Simulation summary

H2O on clean amorphous HfO2, adsorbed as the whole molecule, 0.84 per square nanometre; r2SCAN+rVV10 (remark: one small patch, and a learned potential made the glass; at best metastable, as a reacted form is lower in r2SCAN+rVV10); energy cost of deforming the surface to its adsorbed geometry: 0.34 eV; adsorbate distortion energy: 0.13 eV; adsorbate-surface interaction energy relative to the deformed fragments: -2.26 eV; change in nonlocal dispersion energy on adsorption: -0.14 eV; change in vibrational zero-point energy (ZPE) due to adsorption: 0.10 eV; highest adsorbate harmonic frequency: 3519 cm^-1
HfI4 adsorption complex on OH-covered amorphous SiO2, with 4.1 OH groups/nm², adsorbed as the whole molecule, 0.69 per square nanometre; r2SCAN+rVV10 (remark: one small patch, and a learned potential made the glass; the surface is metastable, as it has a lower form); energy cost of deforming the surface to its adsorbed geometry: 0.71 eV; adsorbate distortion energy: 1.12 eV; adsorbate-surface interaction energy relative to the deformed fragments: -3.19 eV; change in nonlocal dispersion energy on adsorption: -0.54 eV; change in vibrational zero-point energy (ZPE) due to adsorption: 0.01 eV; highest adsorbate harmonic frequency: 198 cm^-1
AlMe2Cl adsorbed on Ge(100)-(2×1), with one SH and one H on each dimer, and every SH on the same side of the row, adsorbed as the whole molecule, 0.78 per square nanometre; r2SCAN+rVV10; energy cost of deforming the surface to its adsorbed geometry: 0.19 eV; adsorbate distortion energy: 0.31 eV; adsorbate-surface interaction energy relative to the deformed fragments: -1.52 eV; change in nonlocal dispersion energy on adsorption: -0.29 eV
HfCp(NMe2)3 adsorbed on hydroxylated bixbyite Y2O3(111), with 3.1 bridging OH per nm², adsorbed as the whole molecule, 0.52 per square nanometre; r2SCAN+rVV10 (remark: a bond of the surface opens); energy cost of deforming the surface to its adsorbed geometry: 1.01 eV; adsorbate distortion energy: 1.88 eV; adsorbate-surface interaction energy relative to the deformed fragments: -4.37 eV; change in nonlocal dispersion energy on adsorption: -1.01 eV
ZrCl4 on the bare In0.5Ga0.5As(110) surface, adsorbed as the whole molecule, 0.69 per square nanometre; r2SCAN+rVV10 (remark: the alloy is an ordered stand-in); energy cost of deforming the surface to its adsorbed geometry: 0.50 eV; adsorbate distortion energy: 1.83 eV; adsorbate-surface interaction energy relative to the deformed fragments: -3.65 eV; change in nonlocal dispersion energy on adsorption: -0.46 eV; change in vibrational zero-point energy (ZPE) due to adsorption: 0.01 eV; highest adsorbate harmonic frequency: 396 cm^-1
GaMe3 adsorbed on Co(0001), with a full layer of H in fcc hollows, coverage 1.19 per nm², intact; r2SCAN+rVV10; energy cost of deforming the surface to its adsorbed geometry: 0.01 eV; adsorbate distortion energy: 0.03 eV; adsorbate-surface interaction energy relative to the deformed fragments: -0.60 eV; change in nonlocal dispersion energy on adsorption: -0.40 eV
CHF3 on the bare RuAl(110) surface, adsorbed as the whole molecule, 1.00 per square nanometre; r2SCAN+rVV10; energy cost of deforming the surface to its adsorbed geometry: 0.00 eV; adsorbate distortion energy: 0.01 eV; adsorbate-surface interaction energy relative to the deformed fragments: -0.29 eV; change in nonlocal dispersion energy on adsorption: -0.17 eV; change in vibrational zero-point energy (ZPE) due to adsorption: 0.01 eV; highest adsorbate harmonic frequency: 3043 cm^-1
MeSH adsorbed on Ir(111), with a quarter layer of O in fcc hollows (2×2), adsorbed as the whole molecule, 0.98 per square nanometre; r2SCAN+rVV10; energy cost of deforming the surface to its adsorbed geometry: 0.14 eV; adsorbate distortion energy: 0.02 eV; adsorbate-surface interaction energy relative to the deformed fragments: -1.97 eV; change in nonlocal dispersion energy on adsorption: -0.37 eV; change in vibrational zero-point energy (ZPE) due to adsorption: 0.07 eV; highest adsorbate harmonic frequency: 3155 cm^-1
Hf(NEtMe)4 adsorbed on hydroxylated α-Al2O3(0001), with 15.3 bridging OH per nm², coverage 0.73 per nm², intact; r2SCAN+rVV10; energy cost of deforming the surface to its adsorbed geometry: 0.04 eV; adsorbate distortion energy: 0.28 eV; adsorbate-surface interaction energy relative to the deformed fragments: -1.38 eV; change in nonlocal dispersion energy on adsorption: -0.81 eV
HCl on an a-Si3N4 slab with 4.3 NH2 and 4.3 NH per nm², adsorbed as the whole molecule, 0.86 per square nanometre; r2SCAN+rVV10 (remark: one small patch, and a learned potential made the glass; the surface is metastable, as it has a lower form; at best metastable, as a reacted form is lower in r2SCAN+rVV10); energy cost of deforming the surface to its adsorbed geometry: 0.01 eV; adsorbate distortion energy: 0.00 eV; adsorbate-surface interaction energy relative to the deformed fragments: -0.25 eV; change in nonlocal dispersion energy on adsorption: -0.11 eV; change in vibrational zero-point energy (ZPE) due to adsorption: 0.04 eV; highest adsorbate harmonic frequency: 2920 cm^-1
SiMe3(NHSiMe3) adsorbed on hydroxylated anatase TiO2(001), with 4.7 terminal OH per nm², adsorbed as the whole molecule, 0.78 per square nanometre; r2SCAN+rVV10 (remark: the real surface's reconstruction is left out); energy cost of deforming the surface to its adsorbed geometry: 0.19 eV; adsorbate distortion energy: 0.13 eV; adsorbate-surface interaction energy relative to the deformed fragments: -1.31 eV; change in nonlocal dispersion energy on adsorption: -0.48 eV
HfCl4 on clean Ni(111), adsorbed as the whole molecule, 1.20 per square nanometre; r2SCAN+rVV10; energy cost of deforming the surface to its adsorbed geometry: 0.41 eV; adsorbate distortion energy: 2.88 eV; adsorbate-surface interaction energy relative to the deformed fragments: -5.63 eV; change in nonlocal dispersion energy on adsorption: -0.80 eV; change in vibrational zero-point energy (ZPE) due to adsorption: 0.00 eV; highest adsorbate harmonic frequency: 309 cm^-1
SiHCl3 adsorbed on clean cubic TaN(100) (distorted), adsorbed as the whole molecule, 0.65 per square nanometre; r2SCAN+rVV10 (remark: partly dissociated, with a bond stretched by over 18%; the thin slab distorts; the surface is metastable, as it has a lower form; at best metastable, as a reacted form is lower in r2SCAN+rVV10); energy cost of deforming the surface to its adsorbed geometry: 0.97 eV; adsorbate distortion energy: 5.23 eV; adsorbate-surface interaction energy relative to the deformed fragments: -9.24 eV; change in nonlocal dispersion energy on adsorption: -0.59 eV; change in vibrational zero-point energy (ZPE) due to adsorption: -0.02 eV; highest adsorbate harmonic frequency: 2175 cm^-1
trifluoroacetylacetone (enol) adsorbed on bare Cu(111), coverage 1.14 per nm², intact; r2SCAN+rVV10; energy cost of deforming the surface to its adsorbed geometry: 0.01 eV; adsorbate distortion energy: 0.02 eV; adsorbate-surface interaction energy relative to the deformed fragments: -0.73 eV; change in nonlocal dispersion energy on adsorption: -0.52 eV
MoO2Cl2 adsorbed on bare AlN(10-10), coverage 1.08 per nm², intact; r2SCAN+rVV10 (remark: partly dissociated, with a bond stretched by over 18%; at best metastable, as a reacted form is lower in r2SCAN+rVV10); energy cost of deforming the surface to its adsorbed geometry: 1.36 eV; adsorbate distortion energy: 3.07 eV; adsorbate-surface interaction energy relative to the deformed fragments: -8.98 eV; change in nonlocal dispersion energy on adsorption: -0.44 eV; change in vibrational zero-point energy (ZPE) due to adsorption: 0.04 eV; highest adsorbate harmonic frequency: 1026 cm^-1
Br2 adsorbed on silicon (100)-(2×1) terminated with one H per dimer atom, adsorbed as the whole molecule, 0.85 per square nanometre; r2SCAN+rVV10 (remark: at best metastable, as a reacted form is lower in r2SCAN+rVV10); energy cost of deforming the surface to its adsorbed geometry: 0.03 eV; adsorbate distortion energy: 0.03 eV; adsorbate-surface interaction energy relative to the deformed fragments: -0.42 eV; change in nonlocal dispersion energy on adsorption: -0.18 eV; change in vibrational zero-point energy (ZPE) due to adsorption: 0.01 eV; highest adsorbate harmonic frequency: 255 cm^-1
H2S adsorbed on bare Ag(111), coverage 0.87 per nm², intact; r2SCAN+rVV10; energy cost of deforming the surface to its adsorbed geometry: 0.01 eV; adsorbate distortion energy: 0.00 eV; adsorbate-surface interaction energy relative to the deformed fragments: -0.43 eV; change in nonlocal dispersion energy on adsorption: -0.19 eV; change in vibrational zero-point energy (ZPE) due to adsorption: 0.04 eV; highest adsorbate harmonic frequency: 2666 cm^-1
Zr(NMe2)4 adsorbed on fluorinated wurtzite ZnO(10-10), with 11.9 F per nm², adsorbed as the whole molecule, 0.50 per square nanometre; r2SCAN+rVV10 (remark: the surface is metastable, as it has a lower form; a bond of the surface opens); energy cost of deforming the surface to its adsorbed geometry: 2.01 eV; adsorbate distortion energy: 1.35 eV; adsorbate-surface interaction energy relative to the deformed fragments: -6.40 eV; change in nonlocal dispersion energy on adsorption: -0.80 eV
SiMe3(NEt2) adsorbed on TiN(111), with a full layer of O in the places of the next N, and H on one O in three, adsorbed as the whole molecule, 1.08 per square nanometre; r2SCAN+rVV10 (remark: an idealized termination); energy cost of deforming the surface to its adsorbed geometry: 0.19 eV; adsorbate distortion energy: 0.21 eV; adsorbate-surface interaction energy relative to the deformed fragments: -1.59 eV; change in nonlocal dispersion energy on adsorption: -0.67 eV
SiH2Cl2 on clean Al(111), adsorbed as the whole molecule, 0.91 per square nanometre; r2SCAN+rVV10 (remark: partly dissociated, with a bond stretched by over 18%; at best metastable, as a reacted form is lower in r2SCAN+rVV10); energy cost of deforming the surface to its adsorbed geometry: 0.18 eV; adsorbate distortion energy: 3.80 eV; adsorbate-surface interaction energy relative to the deformed fragments: -4.69 eV; change in nonlocal dispersion energy on adsorption: -0.30 eV; change in vibrational zero-point energy (ZPE) due to adsorption: -0.03 eV; highest adsorbate harmonic frequency: 2193 cm^-1
BCl3 adsorbed on Ru(0001), with a quarter layer of O in hcp hollows (2×2), coverage 0.99 per nm², intact; r2SCAN+rVV10 (remark: at best metastable, as a reacted form is lower in r2SCAN+rVV10); energy cost of deforming the surface to its adsorbed geometry: 0.21 eV; adsorbate distortion energy: 2.08 eV; adsorbate-surface interaction energy relative to the deformed fragments: -3.38 eV; change in nonlocal dispersion energy on adsorption: -0.59 eV; change in vibrational zero-point energy (ZPE) due to adsorption: -0.01 eV; highest adsorbate harmonic frequency: 759 cm^-1
SF6 on the 0.5 ML threefold-O (2×1) precovered Mo(110) surface, adsorbed as the whole molecule, 0.89 per square nanometre; r2SCAN+rVV10 (remark: at best metastable, as a reacted form is lower in r2SCAN+rVV10); energy cost of deforming the surface to its adsorbed geometry: 0.00 eV; adsorbate distortion energy: 0.01 eV; adsorbate-surface interaction energy relative to the deformed fragments: -0.34 eV; change in nonlocal dispersion energy on adsorption: -0.27 eV
Hf(NEt2)4 adsorbed on bare W(110), adsorbed as the whole molecule, 0.67 per square nanometre; r2SCAN+rVV10; energy cost of deforming the surface to its adsorbed geometry: 0.54 eV; adsorbate distortion energy: 2.59 eV; adsorbate-surface interaction energy relative to the deformed fragments: -6.27 eV; change in nonlocal dispersion energy on adsorption: -1.94 eV
AlCl3 adsorbed on bare hexagonal La2O3(0001), coverage 0.83 per nm², intact; r2SCAN+rVV10; energy cost of deforming the surface to its adsorbed geometry: 0.51 eV; adsorbate distortion energy: 0.65 eV; adsorbate-surface interaction energy relative to the deformed fragments: -4.75 eV; change in nonlocal dispersion energy on adsorption: -0.38 eV; change in vibrational zero-point energy (ZPE) due to adsorption: 0.04 eV; highest adsorbate harmonic frequency: 757 cm^-1